We ran optB88-vdW//rev-vdW-DF2 on the elementary step Mo(PF<sub>3</sub>)<sub>3</sub>* + * → Mo(PF<sub>3</sub>)<sub>2</sub>* + PF<sub>3</sub>* on Si-terminated Mo<sub>3</sub>Si(110) (remark: this method puts whole depositions too far uphill) and found that its reaction energy for separately adsorbed reactants and products is 0.15 eV.
We ran ωB97X-D3(BJ) on gaseous BiH3 (name: bismuth trihydride) and found that its zero-point energy E<sub>ZP</sub> is 0.500 eV.
We ran RPBE//r2SCAN+rVV10 on a full inhibitor layer of ethanethiol (bound by EtSH → C2H5S* + ½ H2) on pristine TiN(100) (1.78 nm² cell, 5.0 molecules per nm²) (remark: r2SCAN+rVV10 missed its lab check on layers' densities and losses) and found that its average reaction energy per molecule is -0.21 eV and its reaction energy of putting back the most weakly held molecule is 0.33 eV.
We ran ωB97M-V//PBE0-D3(BJ) on the gas-phase reaction MoOCl3 + H2 → Mo(O)HCl2 + HCl (remark: not checked against measurements) and found that its ΔrH(298 K) is 72.6 kJ mol⁻¹, its reaction free energy at 298 K and 1 bar is 65 kJ mol⁻¹, its reaction free energy at 500 K and 1 bar is 60 kJ mol⁻¹ and its reaction free energy at 700 K and 1 bar is 55 kJ mol⁻¹.
When the second transition state of Sn-O bond breaking during aqueous etching of SnO<sub>2</sub> with HF (modeled by the Sn(OH)<sub>3</sub>-OSn(OH)<sub>3</sub> cluster) (no further explicit waters, etchant at 1 mol/L, a path on which the metal first binds the new group; at this point: H transfer) is calculated with B3LYP-D4/C-PCM, the d(Sn–O) for the bond to the leaving group is 2.082 angstrom and the magnitude of the imaginary frequency ν‡ is 1306 cm⁻¹.
When the Ir vacancy on fcc Ir(210) (ideal cut) is calculated with RPBE + transition-state theory with r2SCAN vibrations (remark: the same calculation in r2SCAN missed its lab check on pure metals' adatoms; this ideal face wouldn't be stable in equilibrium), the base-10 logarithm of the defect diffusion coefficient (cm²/s) parallel to [001] at 300 °C is -13.0.
When rutile-structured TiO<sub>2</sub> ((101) film strained 50% of the way to the lattice of IrO2, space group P21/c, the ideal rutile cell's axes, single domain at 0 K and fixed strain) is calculated with DFT (LDA) (remark: the same calculation in r2SCAN+rVV10 missed its lab check; undoped rutile TiO2 comes out much too soft), the large-signal out-of-plane permittivity over ±1 MV/cm is 230, the out-of-plane polarization change ΔP<sub>⊥</sub> under an applied field of 1 MV/cm is 20.27 μC cm⁻² and the capacitive energy density at 1 MV/cm (E ⊥ film plane) is 9.22 J/cm³.
We ran rev-vdW-DF2 on the decomposition of surface-bound CCCCC to surface-bound CCC and C2 on silicon-terminated C54-TiSi<sub>2</sub>(111) (remark: not checked against measurements; the surface itself rearranges) and found that its reaction energy for separately adsorbed reactants and products is 0.43 eV.
We ran PBEsol ΔSCF on r2SCAN+rVV10 geometries on a surface Ru atom (bonded to 9 Ru, and to 2 C of the adsorbate; 0.3 Å above the adsorbate-free surface's top heavy atom) beside reacted W(CO)6 (split into C5O5W (on Ru) and CO (on Ru)) on bare Ru(0001) slab (coverage 0.99 per nm²) (remark: its lab check passed, but had no case like this; other products may be lower) and found that its E<sub>B</sub>(Ru 3d5/2) (E<sub>F</sub> = 0, calibrated to one experimental line) is 279.75 eV and its Ru 3d5/2 binding energy shift relative to the substrate peak is -0.25 eV.
We ran rev-vdW-DF2//r2SCAN+rVV10 on the reaction Sn(acnac)* + Hacnac(g) → Sn(acnac)2* + H* (on O) (acnac = 4-iminopent-2-en-2-olate) at a top Sn atom (originally bonded to 5 O) on clean (110) facet of rutile-structured SnO<sub>2</sub> (1.29 nm² cell) (remark: not checked against measurements; a state may be metastable; sensitive to the slab's thickness) and found that its energy of reaction for ligand uptake is -0.20 eV.
We ran transition-state theory with Eckart tunneling on PBE0-D3(BJ)//ωB97X-D3(BJ) on the gas-phase reaction Hf(CH3)2Cp2 + cyclo[CH2SiH2CH2SiH2] → Hf(CH2SiH2CH2SiH2(cyclo[CHCHCHCHCH]))(CH3)2Cp (second reactant: a molecular model of a carbosilane ring of two Si; surface modeled: a low-k organosilicate) (remark: not checked against measurements; another of the model's groups binds in the highest saddle, which may lie too low; part of the path wasn't followed, so the barrier may be higher) and found that its common logarithm of the high-pressure limiting rate coefficient in cm³ molecule⁻¹ s⁻¹ at 100 °C is -43.7, its common logarithm of the high-pressure limiting rate coefficient in cm³ molecule⁻¹ s⁻¹ at 200 °C is -37.9, its common logarithm of the high-pressure limiting rate coefficient in cm³ molecule⁻¹ s⁻¹ at 300 °C is -34.0 and its common logarithm of the high-pressure limiting rate coefficient in cm³ molecule⁻¹ s⁻¹ at 400 °C is -31.3.
When the reaction H2(g) + Br* → H* + HBr(g) (exchange with a surface group; the two bonds swap partners) at a surface Ge atom on bromine-terminated Ge(001)-2×1 surface (2.56 nm² cell) is calculated with rev-vdW-DF2//r2SCAN+rVV10 (remark: not checked against measurements), the activation barrier relative to the adsorbed state is 1.75 eV, the TS energy vs. separated reactants is 1.72 eV and the reverse barrier height with respect to the products in their adsorbed state is 1.17 eV.